Compound & System & Theory & Remark & Result \\
\hline
OH/H-terminated Si(100)-(2×1) (one of each per dimer, all OH on the same side of the dimer row) & reaction O-H* + HfCp(NMe2)3 → O-Hf(NMe2)3* + CpH (HfCp(NMe2)3 = (cyclopentadienyl)tris(dimethylamido)hafnium), 1.18 nm² cell & r²SCAN+rVV10 & this method missed its lab check on barriers; a higher saddle may lie on the way; a lower path may exist & activation barrier (from the adsorbed state) 1.02 eV; transition-state energy (relative to the separated reactants) 0.03 eV \\
bare TiN(100) & reaction [C4H6O2]H* + RuO4 → [C4H6O2]ORuO2(OH)* at a full inhibitor layer of butanoic acid (bound by nPrCOOH → C4H7O2* + ½ H2; 5.6 per nm²), 1.78 nm² cell, gas at 10 Pa & transition-state theory on r²SCAN+rVV10 & not checked against measurements; an unconfirmed saddle; each molecule is taken to wait as the bound ion; with estimated vibrations & log10 of the reverse rate constant in s⁻¹ (250 °C) -1.2 \\
bare Rh(111) & reaction Ru(EtCp)2 → Ru(EtCp)* + EtCp* (Ru(EtCp)2 = bis(ethylcyclopentadienyl)ruthenium) at a full inhibitor layer of aniline (bound by aniline → C6H6N* + ½ H2; 3.0 per nm²), 0.99 nm² cell & rev-vdW-DF2//r²SCAN+rVV10 & not checked against measurements; a product has no bond to the surface, and might desorb; its electronic state is in doubt; r2SCAN+rVV10's magnetism here may be an artefact; the inhibitors move aside, over an unknown barrier & reaction energy (from the separated reactants to the adsorbed products) 1.66 eV \\
bare Pt(111) & reaction [C2H3O2]* + MoO2Cl2 → Cl* + [C2H3O2]MoO2Cl* at a full inhibitor layer of acetic acid (bound by AcOH → C2H3O2* + ½ H2; 7.2 per nm²), 1.67 nm² cell & optB88-vdW//r²SCAN+rVV10 & not checked against measurements & transition-state energy (relative to the separated reactants) 1.01 eV; activation barrier (from the adsorbed state) 1.65 eV \\
clean molybdenum (110) surface & reaction MoO2Cl2 → MoO2Cl* + Cl* at a full inhibitor layer of pinacolborane (bound by HBpin → BC6H12O2* + ½ H2; 2.6 per nm²), 1.54 nm² cell & optB88-vdW//r²SCAN+rVV10 & not checked against measurements; the top may be a constrained point on the way into the layer & transition-state energy (relative to the separated reactants) 0.33 eV \\
Ru(0001)-(2×2)-O (0.25 ML, hcp sites) & MoCl5 adsorbed on a full inhibitor layer of aniline (bound by aniline → C6H6N* + ½ H2; 4.0 per nm²), less one molecule per cell,, 1.76 nm² cell & r²SCAN+rVV10 & - & shortest distance from the molecule's Cl to the surface's Ru 2.40 Å; shortest distance from the molecule's Mo to the surface's O 2.10 Å; height of the precursor's Mo above the undisturbed layer's top heavy atom -2.5 Å; net Bader charge of the adsorbed molecule -1.00 e \\
(0001) surface of wurtzite CoO bearing 5.7 bridging OH groups per square nanometre, representing cobalt native oxide & reaction [C4H9O3P]* + Hf(NMe2)4 → NMe2* + [C4H9O3P]Hf(NMe2)3* (Hf(NMe2)4 = tetrakis(dimethylamido)hafnium) at a full inhibitor layer of butylphosphonic acid (bound by BuPO3H2 → PC4H10O3* + H*; 2.8 per nm²), less one molecule per cell,, 1.40 nm² cell & rev-vdW-DF2//r²SCAN+rVV10 & not checked against measurements; from a constrained structure, not a true saddle; this method nearly closes the oxide's gap & transition-state energy (relative to the separated reactants) 0.11 eV \\
uncovered Ir(111) compared with a SiOCH surrogate, methylated amorphous SiO₂ carrying 2.8 Si-bound CH₃ and 1.4 OH per nm² & initial uptake of bis(ethylcyclopentadienyl)ruthenium with no inhibitor, precursor at 10 Pa & transition-state theory on rev-vdW-DF2//r²SCAN+rVV10 (no better than guessing on published processes) & this method missed its lab check on sticking probabilities; first steps on ideal surfaces, not a film's selectivity; one patch of a glass that a learned potential made; the limits are for a further step that takes 1 s or no time; the slab may have a lower form; this approach missed its lab check on selectivity; uptake on Ir(111) may be too high; uptake on SiOCH may be too high & lower limit of log10 of the uptake rate on Ir(111) over that on SiOCH (150 °C) 19.1; upper limit of log10 of the uptake rate on Ir(111) over that on SiOCH (150 °C) 22.0 \\